r²SCAN run on TiPdGe [P-62m] finished: density of electronic states g(E) within roughly 0.4 eV on either side of the Fermi level = 0.579 states/eV per atom
HSE run on ordered SnSi1.5Ge0.5C2 [I-4m2] finished: calculated Eg = 0.00 eV